According to DFT-HSE06, PdAl3 in P21/m (remark: doubtful: it includes the strain energy of another functional's geometry) has an energy of formation of -0.49 eV/atom.
At the MACE-MPA-0 (machine-learned potential) level, W2V3C5 in P-6m2 shows an energy of formation of -0.21 eV/atom.
At the DFT-HSE06 level, intermetallic NiCuIn in Amm2 shows an energy of formation of -0.05 eV/atom.
At the DFT-r2SCAN level, Cu2In2SSe3 in C2 shows an energy of formation of -0.58 eV/atom.
At the DFT-PBEsol level, YCo2SiAs in I4mm shows an energy of formation of -0.86 eV/atom.
According to PBEsol+D3(BJ), Rb5BrI4 in I4/mmm has an energy of formation of -2.03 eV/atom.
According to r2SCAN+rVV10+SOC, HfZr2S3Te3 in Cm (remark: doubtful: it includes the strain energy of another functional's geometry) has an energy of formation of -1.44 eV/atom.
According to MACE-MPA-0 (machine-learned potential), the strontium tin selenide Sr2SnSe3 in P-3m1 has an energy of formation of -1.50 eV/atom.
At the mBEEF level, TiSi3C4 in P-4m2 shows an energy of formation of -0.23 eV/atom.
At the TM level, SrSnC in P4/nmm shows an energy of formation of 0.24 eV/atom.
At the DFT (LDA) level, BiInO2S in P4mm (remark: doubtful: it includes the strain energy of another functional's geometry) shows an energy of formation of -1.40 eV/atom.
According to DFT-PBEsol, the calcium rhodium chloride CaRhCl6 in R-3m has an energy of formation of -1.20 eV/atom.